First-principles data

[mBEEF] ZrHfS₂Se₂, Bi at the Zr position (Bi(Zr)) in a sheet, 25% Bi: electron work function = 6.75 eV
[r2SCAN] NiIr₄W₅ (P4/mmm, tetragonal), (1 0 1) slab, 10.8 Å film: electron work function = 4.48 eV
[r2SCAN] Ba4PBiO (I4mm), (100) surface, 12.8 Å film: electron work function = 2.52 eV
[r2SCAN+rVV10+SOC] In₃Ca₂ (Fdd2, orthorhombic), (1 0 0) slab, 5.4 Å film: electron work function = 3.46 eV
[r2SCAN] Ti3V2N4 (C2/m), (001) surface, 12.4 Å film: electron work function = 3.83 eV
[PBEsol] MnP-type nickel monosilicide, (0 0 1) slab, 5.5 Å film: electron work function = 4.32 eV; vs observed: NiSi (Pnma): work function = 4.82 eV
[r2SCAN+SOC] ZnZr₂N (R3̄m, rhombohedral), (112̄0) slab, 9.8 Å film: electron work function = 3.23 eV
[HSE06] CrHf₂Si₂ (P4/mbm, tetragonal), (1 0 0) slab, 16.0 Å film (remark: doubtful): electron work function = 3.71 eV